According to r2SCAN, P trapped at a vacancy of Ni in Ni2Si (Pnma) (the lowest of the inequivalent Ni sites, P next to 8 Ni, one Si atom moved from its own site to a site of Ni) has a net Bader charge of phosphorus of -0.28 e and a P Bader volume of 12.0 Å^3.
At the r2SCAN level, Pᵢ in orthorhombic nickel silicide NiSi (No. 62) (metastable kick-out configuration, P on an Si site, neighbours 5 Ni and 2 Si, displaced Si forms an Si-on-Ni antisite, Ni relaxed off-lattice, 0.29 Å from nearest ideal Si site) shows a net Bader charge of phosphorus of -0.48 e and a P Bader volume of 14.2 Å^3.
At the r2SCAN level, Ca_Ga–P_N in gallium nitride GaN (charge +1, atom: P with 1 N at 1.82 Å, 3 Ga at 2.16 to 2.28 Å and 1 Ca at 2.64 Å, part of the defect) shows a ground-state partial charge on phosphorus from Bader analysis of -0.24 e.
At the r2SCAN on r2SCAN+rVV10 geometries level, a surface P atom (bonded to 3 In, and to O of the adsorbate; 0.2 Å below the adsorbate-free surface's top heavy atom; one of 2 alike) beside intact adsorbed RuO4 on bare InP(110) (coverage 0.68 per nm²) (remark: partly dissociated, with a bond stretched by over 18%; at best metastable, as a reacted form is lower) shows an initial-state Bader charge of P (no core hole) of 0.40 e and a QTAIM charge of P in the presence of the core hole, including the hole's charge of 0.20 e.
According to r2SCAN, substitutional phosphorus on an titanium site in a-Ti₃₈B₂₅N₃₇ (averaged over sites) (remark: a learned potential made the glass) has a P Bader charge of 0.30 e, a Bader volume of P of 16.5 Å^3, a magnetic moment of P of 0 μB and a separation of the phosphorus atom from its closest neighbor of 1.75 Å.
According to r2SCAN, cleavage through a sheet of P on Ir sites in the (111) plane of Ir (Fm-3m) (3.91 P per nm² or 1 per 4 primitive cells of the plane, neutral cell, cut between atomic planes 2.22 Å apart, with P on the relaxed surface after cleaving) has a net Bader charge of phosphorus of 0.24 e, a d_min(P-Ir) of 2.32 Å and a z(P) − z(topmost host atom) of 0.10 Å.
At the r2SCAN level, one phosphorus atom captured by a single vacancy in cubic Ta (No. 229) (P coordinated by 14 Ta) shows a net Bader charge of phosphorus of -1.35 e and a P Bader volume of 19.9 Å^3.
According to r2SCAN, Cd_Ga–V_P in gallium phosphide GaP (charge -2, atom: P with 3 Ga at 2.32 to 2.33 Å and 1 Cd at 2.59 Å, 2.6 Å from the defect) has a ground-state partial charge on phosphorus from Bader analysis of -0.80 e and a P Bader charge variation ΔQ with respect to the perfect lattice of 0.00 e.